Computed values

crystal  space group  case  theory  remark  result
Zn2GeSiN4  #82  indium at the germanium position (InGe), substitution level 1/4  PBEsol  -  net spin magnetization integrated over the cell 0.998 μ_B; maximum site-projected spin moment 0.109 μ_B
SnSb2Te4  #166  molybdenum at the antimony position (MoSb), substitution level 1/8  LDA  -  net spin magnetization integrated over the cell 2.999 μ_B; maximum site-projected spin moment 1.928 μ_B
HfSn3S6Se2  #156  neutral tin self-interstitial (Sn_i), 36-atom supercell  rev-vdW-DF2  doubtful  net spin magnetization integrated over the cell 0.456 μ_B; maximum site-projected spin moment 0.025 μ_B
Cs2Sr2PAs  #99  silicon at the arsenic position (SiAs), 12.5% Si substitution  PBEsol  -  net spin magnetization integrated over the cell 1 μ_B
B-V2O5  C2/c  Hf substituting for V, 25% Hf  r²SCAN  -  net spin magnetization integrated over the cell 1 μ_B; maximum site-projected spin moment 0.494 μ_B
alpha-cristobalite GeO2  P41212  Ga substituting for Ge, 1 in 8  r²SCAN+rVV10  -  net spin magnetization integrated over the cell 1 μ_B; maximum site-projected spin moment 0.186 μ_B
Cd3Ga2HfO8  P1  Cu substituting for Cd (site 3 of 3), 1 in 6  r²SCAN  -  net spin magnetization integrated over the cell 1 μ_B; maximum site-projected spin moment 0.663 μ_B
CuH3NCl  #199  neutral nitrogen vacancy defect (VN), 48-atom supercell  PBEsol  -  net spin magnetization integrated over the cell 1 μ_B; maximum site-projected spin moment 0.117 μ_B